ordered Na0.5Li0.5BeF3 (space group C2/c); r2SCAN+rVV10; density: 2.80 g/cm³; energy above competing phases: -14 meV/atom; cohesive energy: 4.97 eV/atom
Lu3YAc4O12 (space group P-1); r²SCAN; density: 9.18 g/cm³; energy above competing phases: 1 meV/atom; cohesive energy: 7.03 eV/atom
TiTa4SiC4 (space group P3m1), no spin; GGA-PBE; density: 11.66 g/cm³; cohesive energy: 8.01 eV/atom; states at Fermi level: 0.26 per eV per atom
Rb2KVCl5 (space group P4/mmm); GGA-PBEsol; density: 2.84 g/cm³
MnH(NH2) (space group Pma2); r2SCAN+rVV10; density: 2.62 g/cm³; energy above competing phases: 99 meV/atom; cohesive energy: 3.28 eV/atom
Fe2O3 (space group P-1); r²SCAN; density: 4.91 g/cm³; energy above competing phases: 72 meV/atom; cohesive energy: 5.19 eV/atom [lab value: Fe2O3 (R-3c): cohesive energy = 5.04 eV per atom (heats of formation); Fe2O3 (hexagonal, R-3c): density = 5.25 g/cm³ (298 K)]
Na2MnSiO4 (space group Pc); r²SCAN; density: 3.08 g/cm³; energy above competing phases: -6 meV/atom; cohesive energy: 5.07 eV/atom
LiSr2Rh (space group Fm-3m); r²SCAN; density: 4.41 g/cm³; energy above competing phases: 107 meV/atom; cohesive energy: 2.71 eV/atom; states at Fermi level: 0.19 per eV per atom
1144-type CsCaFe4As4; r²SCAN; density: 5.43 g/cm³; energy above competing phases: 23 meV/atom; cohesive energy: 3.76 eV/atom; states at Fermi level: 0.57 per eV per atom
Cs3BiCl6 (space group I4/m); r2SCAN+rVV10; density: 3.55 g/cm³; energy above competing phases: 47 meV/atom; cohesive energy: 3.20 eV/atom [lab value: Cs3BiCl6 (C2/c): density = 3.64 g/cm³ (298 K)]
Na4ReN3 (space group Cc); r²SCAN; density: 4.07 g/cm³; energy above competing phases: -16 meV/atom; cohesive energy: 3.70 eV/atom
cubic perovskite TlCdF3; r2SCAN+rVV10; density: 7.37 g/cm³; energy above competing phases: 10 meV/atom; cohesive energy: 3.54 eV/atom [lab value: density = 7.309 g/cm³ (perovskite (cubic), 298 K, X-ray)]